First-principles data

Q: What does r²SCAN+rVV10 give for a C atom (in CHF; bonded to H and F, and to N of the surface) of reacted CHF3 (split into CHF (on N) and 2 × F (on Si)) on clean β-Si$_{3}$N$_{4}$(0001) surface (coverage = 0.67/nm2) (remark: the surface is metastable, as it has a lower form; other products may be lower)?
A: The bond length C-H is 1.09 Å, the bond length C-F is 1.31 Å, the bond length C-N (to the surface) is 1.27 Å and the height above the adsorbate-free surface's top heavy atom is 0.9 Å.

Task: estimate the DFT (PBEsol) result for the band of the Si-O stretch of OH bonded to Si (mixed with the bend of OH bonded to Si; motion of the slab's own bonds; 5 modes per cell) at the reacting site before the step O-H* + Ru(EtCp)(dmpd) → O-Ru(dmpd)* + EtCpH (dmpd = 2,4-dimethylpentadienyl) on hydroxylated (101) face of α-cristobalite SiO$_{2}$ with 4.9 OH nm⁻² present as single silanols (lateral cell size 1.6 nm²) (remark: not checked against measurements).
Answer: infrared intensity (per cell, field normal to the surface) 300 km/mol

Q: What does r²SCAN+rVV10 give for the reaction O-H* + O-Al(iBu)2* → (O)2Al(iBu)* + isobutane (later ligand exchange; following O-H* + Al(iBu)3 → O-Al(iBu)2* + isobutane; the grafted Al is bonded to one O and one OH of the surface) on hydroxylated α-Al$_{2}$O$_{3}$(0001) (15.3 bridging OH nm⁻²) (periodic cell with a 1.37 nm² cross section) (remark: charges from the smooth valence density)?
A: The Bader charge of the reacting O atom at the transition state is -1.54 e, the Bader charge of the reacting H atom at the transition state is 0.37 e, the Bader charge of the reacting Al atom at the transition state is 2.39 e and the Bader charge of the reacting C atom at the transition state is -0.51 e.

Task: estimate the PBEsol on r²SCAN+rVV10 geometries result for an orthorhombic (Pca2_1) Hf$_{0.5}$Zr$_{0.5}$O$_{2}$(001) ferroelectric capacitor with N-terminated MoN(0001) electrodes at zero bias (8 cation layers, ordered cation arrangement, NiAs-type MoN pseudomorphic to the film, single ferroelectric domain, abrupt junctions, P relative to centrosymmetric cubic fluorite) (remark: the same calculation in r2SCAN+rVV10 missed its lab check; the electrode is strained by up to 8.1%; an electrode reconstructed; includes any change in the interface's bonding).
Answer: change in the electron barrier on polarization switching (pointing away from the electrode minus toward it) -0.68 eV